First-principles data

At the DFT (r2SCAN) level, CoNi₂CuAl₄ [R3̄m] shows a states at the Fermi level of 0.24 per eV per atom.

At the r²SCAN+U level, Y₂MoO₅ [Pnma] shows an other spins edge below the valence band top of 1.66 eV and an other spins edge above the conduction band bottom of 0.14 eV.

At the DFT (r2SCAN) level, Na₂SnGeO₄ [Pmn2₁] shows a distance to the next valence band of 0.00 eV.

According to DFT (r2SCAN), Tl₂SnO₃ [Pnma] has a r2SCAN gap without the coupling of 1.47 eV.